DFT results

crystal  symmetry  case  functional  remark  substitutional energy [eV]
MgScRhIn3  Pmma, orthorhombic  Ta incorporated on the Sc sublattice (Ta(Sc)), sublattice concentration 1/4  HSE06  -  3.04
SrCl4  P-1  Te substituting for Cl (site 3 of 4), 1 in 24  r2SCAN  -  0.54
Hf3Ge2  P4/mbm, tetragonal  Co incorporated on the Hf sublattice (Co(Hf)) (4-fold site), sublattice concentration 1/18  MACE-MPA-0 (machine-learned potential)  -  1.57
CaCuO2  P4/mmm  Fe substituting for Ca, 1 in 8  r2SCAN  -  4.56
La2Pd4ZnAl3  C222, orthorhombic  Ba incorporated on the La sublattice (Ba(La)), sublattice concentration 1/8  vdW-DF2  doubtful: it includes the strain energy of another functional's geometry  0.28
RhIrB2O6  R-3, rhombohedral  Pb incorporated on the Ir sublattice (Pb(Ir)), sublattice concentration 1/4  r2SCAN  -  0.28
Nb2Zn3Ga  R-3m, rhombohedral  Zr incorporated on the Nb sublattice (Zr(Nb)), sublattice concentration 1/8  PET-OMat-S (machine-learned potential)  -  -0.45
Nb3Se4  P6_3/m, hexagonal  Lu incorporated on the Nb sublattice (Lu(Nb)), sublattice concentration 1/12  r2SCAN  -  -1.64
ZrSn2S3Se3  P3m1, trigonal  Cl incorporated on the S sublattice (Cl(S)) (site 3 of 3), sublattice concentration 1/12  LDA  doubtful: it includes the strain energy of another functional's geometry  -0.53
Fe7B3  P63mc  P substituting for B, 1 in 12  r2SCAN  doubtful: it includes the strain energy of another functional's geometry  -0.06
Ag2CuSnS4  I-4, tetragonal  Al incorporated on the Sn sublattice (Al(Sn)), sublattice concentration 1/4  HSE06  -  -0.84
SrCu2SnSb2  P-3m1, trigonal  Ge incorporated on the Sb sublattice (Ge(Sb)), sublattice concentration 1/8  HSE06  -  0.88
CrTi3C2N2  P4mm, tetragonal  P incorporated on the C sublattice (P(C)) (next to 1 Cr and 5 Ti), sublattice concentration 1/8  PBEsol  -  1.72
Zr3N2  C2/m, monoclinic  Ti incorporated on the Zr sublattice (Ti(Zr)) (site 1 of 2), sublattice concentration 1/21  r2SCAN+SOC  -  0.57
Sr2CuO2Cl  R-3m, rhombohedral  F incorporated on the O sublattice (F(O)), sublattice concentration 1/8  r2SCAN  -  0.64
ordered Hf0.6Zr0.4Se1.4Te0.6  P3m1, trigonal  S incorporated on the Se sublattice (S(Se)) (site 6 of 7), sublattice concentration 1/21  SevenNet-l3i5 (machine-learned potential)  doubtful: it includes the strain energy of another functional's geometry  -0.36
Ba2MgAu4Ge3  C222, orthorhombic  In incorporated on the Ge sublattice (In(Ge)) (5-fold site), sublattice concentration 1/9  PBEsol  -  0.04
NaCl-type HfC  -  Sn incorporated on the Hf sublattice (Sn(Hf)), sublattice concentration 1/16  PET-OMat-S (machine-learned potential)  -  5.81
In2GeSiO7  Cm, monoclinic  Sn incorporated on the In sublattice (Sn(In)), sublattice concentration 1/6  r2SCAN  -  1.78
BaLaAgS3  Cmcm, orthorhombic  Br incorporated on the S sublattice (Br(S)) (5-fold site), sublattice concentration 1/18  SevenNet-l3i5 (machine-learned potential)  -  -0.46
Ru2Al3  I4/mmm  V substituting for Ru, 1 in 10  PBEsol  -  1.49
Ta3Mo4Cr  P4/mmm, tetragonal  Co incorporated on the Cr sublattice (Co(Cr)), sublattice concentration 1/4  r2SCAN+rVV10  -  0.30
Ti  P6/mmm  Pt substituting for Ti (14-fold site), 1 in 36  HSE06  -  -1.31
HfAsP  P4/nmm, tetragonal  vanadium incorporated on the Hf sublattice, sublattice concentration 1/8  optB88-vdW  doubtful: it includes the strain energy of another functional's geometry  2.00